Calculated properties

According to revPBE, TiN (Fm-3m) (on the lattice of ZrN) has a density of states within about 0.2 eV of the Fermi level of 0.624 states/eV per atom and a mean Fermi velocity of 5.192 10⁵ m/s.

According to DFT (LDA), PdAuAgIn (F-43m) (-1.5% biaxial strain in the (111) plane) has a density of states within about 0.2 eV of the Fermi level of 0.308 states/eV per atom, a mean Fermi velocity of 11.84 10⁵ m/s, an energy relative to the unstrained cell of 6.959 meV/atom and a mean in-plane stress, positive in tension of -4.415 GPa.

At the DFT (PBEsol) level, rhombohedral CHfNZr (R3m) ((0001) plane strained biaxially by -2.4%) shows a density of states within about 0.2 eV of the Fermi level of 0.244 states/eV per atom, a mean Fermi velocity of 8.487 10⁵ m/s, an energy relative to the unstrained cell of 24.79 meV/atom and a mean in-plane stress, positive in tension of -14.04 GPa.

At the DFT (r2SCAN) level, monoclinic Ge3Pd2Pt2Si (Pm) shows a density of states within about 0.2 eV of the Fermi level of 0.262 states/eV per atom.

At the DFT (r2SCAN) level, hexagonal C2MoW (P63/mmc) ((0001) plane strained biaxially by +1.5%) shows a density of states within about 0.2 eV of the Fermi level of 0.297 states/eV per atom.

At the DFT (PBEsol) level, orthorhombic Co3Ru3Ta2 (Pmmm) shows a density of states within about 0.2 eV of the Fermi level of 1.101 states/eV per atom.

At the WC level, tetragonal Al3Ta (I4/mmm) (at the lattice parameters of NiAl3) shows a density of states within about 0.2 eV of the Fermi level of 0.146 states/eV per atom.

At the rSCAN level, B2 NiAl (Pm-3m) (-0.75% biaxial strain in the (111) plane) shows a density of states within about 0.2 eV of the Fermi level of 0.391 states/eV per atom, a mean Fermi velocity of 7.343 10⁵ m/s, an energy relative to the unstrained cell of 1.996 meV/atom and a mean in-plane stress, positive in tension of -3.344 GPa.

At the DFT (PBE) level, a two-dimensional (2D) nanosheet of BrC2IY2 (uniaxial strain ε_xx = -1%, x ∥ shortest lattice vector) shows a density of states within about 0.2 eV of the Fermi level of 0.308 states/eV per atom, an energy relative to the unstrained cell of 0.989 meV/atom and a uniaxial stress, positive in tension of -1.006 N/m.

According to DFT (r2SCAN), δ-TiH2 (Fm-3m) has a density of states within about 0.2 eV of the Fermi level of 0.553 states/eV per atom and a mean Fermi velocity of 1.975 10⁵ m/s.

According to DFT (PBE), a two-dimensional (2D) nanosheet of NiS4Ta2 (at the lattice parameters of LiTa2S4) has a density of states within about 0.2 eV of the Fermi level of 0.530 states/eV per atom.

At the DFT (PBE) level, orthorhombic Al3Ru2Ta3 (Pmm2) shows a density of states within about 0.2 eV of the Fermi level of 0.558 states/eV per atom.

At the PBEsol+SOC level, orthorhombic Ge2IrPt (Pmn21) shows a density of states within about 0.2 eV of the Fermi level of 0.162 states/eV per atom.

According to DFT (LDA), VPtTe4 (P2/m) (+2% biaxial strain in the (001) plane) has a density of states within about 0.2 eV of the Fermi level of 0.694 states/eV per atom, a spin polarisation near the Fermi level of 54.73 % and a largest spin moment on one atom of 1.640 μB.

At the DFT (PBEsol) level, FeCo2NiB4 (Amm2) (+2.4% uniaxial strain along [001]) shows a density of states within about 0.2 eV of the Fermi level of 0.402 states/eV per atom, a spin polarisation near the Fermi level of 7.71 %, a largest spin moment on one atom of 0.462 μB, an energy relative to the unstrained cell of 5.543 meV/atom and a uniaxial stress, positive in tension of 9.392 GPa.

At the DFT (PBEsol) level, monoclinic AgAuPb3 (C2) (-3% axial strain in the [001] direction) shows a density of states within about 0.2 eV of the Fermi level of 0.425 states/eV per atom, an energy relative to the unstrained cell of 0.850 meV/atom and a uniaxial stress, positive in tension of -0.298 GPa.